Q: What does MACE-MPA-0 (machine-learned potential) give for Sc2NbAlC (P4/mmm)?
A: The elastic constant C$_{44}$ is 86.69 GPa, the VRH Poisson's ratio is 0.205, the longitudinal wave velocity of the polycrystalline aggregate is 6.955 km s⁻¹, the S-wave velocity of the polycrystalline material is 4.234 km s⁻¹ and the θ$_{D}$^el is 539.3 K.

Task: estimate the PET-OMat-S (machine-learned potential) result for IrCaP (P$\bar{6}$m2).
Answer: elastic constant C$_{44}$ 33.50 GPa, VRH Poisson's ratio 0.315, longitudinal wave velocity of the polycrystalline aggregate 4.691 km s⁻¹, S-wave velocity of the polycrystalline material 2.436 km s⁻¹ and θ$_{D}$^el 299.4 K

Q: What does SevenNet-l3i5 (machine-learned potential) give for SrZrO2S (P4mm)?
A: The elastic constant C$_{44}$ is 25.77 GPa, the VRH Poisson's ratio is 0.322, the longitudinal wave velocity of the polycrystalline aggregate is 5.752 km s⁻¹, the S-wave velocity of the polycrystalline material is 2.947 km s⁻¹ and the θ$_{D}$^el is 367.7 K.

Task: estimate the MACE-MPA-0 (machine-learned potential) result for Sn$_{2}$Au$_{2}$Sr (I4/mmm).
Answer: elastic constant C$_{44}$ 15.60 GPa, VRH Poisson's ratio 0.384, longitudinal wave velocity of the polycrystalline aggregate 2.833 km s⁻¹, S-wave velocity of the polycrystalline material 1.228 km s⁻¹ and θ$_{D}$^el 139.1 K

Q: What does MACE-MPA-0 (machine-learned potential) give for PtTeO$_{4}$ (I$\bar{4}$)?
A: The elastic constant C$_{44}$ is 9.05 GPa, the VRH Poisson's ratio is 0.304, the longitudinal wave velocity of the polycrystalline aggregate is 2.863 km s⁻¹, the S-wave velocity of the polycrystalline material is 1.519 km s⁻¹ and the θ$_{D}$^el is 199.3 K.

Task: estimate the EAM (force field) result for Al$_{4}$CuAg (P3m1).
Answer: elastic constant C$_{44}$ 30.05 GPa, VRH Poisson's ratio 0.348, longitudinal wave velocity of the polycrystalline aggregate 5.345 km s⁻¹, S-wave velocity of the polycrystalline material 2.583 km s⁻¹ and θ$_{D}$^el 343.2 K

Q: What does PET-OMat-S (machine-learned potential) give for AuPtLa$_{2}$ (R$\bar{3}$m)?
A: The elastic constant C$_{44}$ is 28.06 GPa, the VRH Poisson's ratio is 0.360, the longitudinal wave velocity of the polycrystalline aggregate is 2.980 km s⁻¹, the S-wave velocity of the polycrystalline material is 1.393 km s⁻¹ and the θ$_{D}$^el is 152.1 K.

Task: estimate the MACE-MPA-0 (machine-learned potential) result for Fe3CoNi2 (P4/mmm).
Answer: elastic constant C$_{44}$ 102.3 GPa, VRH Poisson's ratio 0.326, longitudinal wave velocity of the polycrystalline aggregate 5.428 km s⁻¹, S-wave velocity of the polycrystalline material 2.758 km s⁻¹ and θ$_{D}$^el 408.0 K

Task: estimate the PET-MAD-S 1.6+D3(BJ) (machine-learned potential) result for In2Ga6Se7S (P3m1).
Answer: elastic constant C$_{44}$ 9.88 GPa and VRH Poisson's ratio 0.258

Task: estimate the PET-MAD-S 1.6+D3(BJ) (machine-learned potential) result for KLiS (P-6m2).
Answer: elastic constant C$_{44}$ 16.12 GPa, VRH Poisson's ratio 0.213, longitudinal wave velocity of the polycrystalline aggregate 5.516 km s⁻¹, S-wave velocity of the polycrystalline material 3.330 km s⁻¹ and θ$_{D}$^el 388.9 K

Task: estimate the PET-OMat-S+D3(BJ) (machine-learned potential) result for PtHf$_{2}$S$_{4}$Se$_{2}$ (P3m1).
Answer: elastic constant C$_{44}$ 16.72 GPa and VRH Poisson's ratio 0.223

Q: What does PET-OMat-S (machine-learned potential) give for CuMoNb (P4/nmm)?
A: The elastic constant C$_{44}$ is 47.85 GPa, the VRH Poisson's ratio is 0.367, the longitudinal wave velocity of the polycrystalline aggregate is 5.363 km s⁻¹, the S-wave velocity of the polycrystalline material is 2.456 km s⁻¹ and the θ$_{D}$^el is 330.7 K.

Q: What does MACE-MPA-0 (machine-learned potential) give for Pb3Cd2SeTe4 (R-3m)?
A: The elastic constant C$_{44}$ is 17.91 GPa, the VRH Poisson's ratio is 0.334, the longitudinal wave velocity of the polycrystalline aggregate is 2.899 km s⁻¹, the S-wave velocity of the polycrystalline material is 1.448 km s⁻¹ and the θ$_{D}$^el is 153.1 K.

Task: estimate the HSE06 result for CoMoNbTi (F$\bar{4}$3m).
Answer: elastic constant C$_{44}$ 81.36 GPa, maximum atom-resolved spin moment 1.737 μB, VRH Poisson's ratio 0.286, longitudinal wave velocity of the polycrystalline aggregate 6.074 km s⁻¹, S-wave velocity of the polycrystalline material 3.326 km s⁻¹ and θ$_{D}$^el 445.5 K

Q: What does Stillinger-Weber (force field) give for Hg4SeTe3 (I-42m)?
A: The elastic constant C$_{44}$ is 18.61 GPa, the VRH Poisson's ratio is 0.346, the longitudinal wave velocity of the polycrystalline aggregate is 2.822 km s⁻¹, the S-wave velocity of the polycrystalline material is 1.371 km s⁻¹ and the θ$_{D}$^el is 144.1 K.

Task: estimate the EAM (force field) result for Al$_{3}$PtTa$_{2}$ (R$\bar{3}$m) (remark: doubtful: it relaxed to a cell whose proportions differ from the given one's by over 8%).
Answer: elastic constant C$_{44}$ 33.58 GPa, VRH Poisson's ratio 0.387, longitudinal wave velocity of the polycrystalline aggregate 4.100 km s⁻¹, S-wave velocity of the polycrystalline material 1.761 km s⁻¹ and θ$_{D}$^el 231.0 K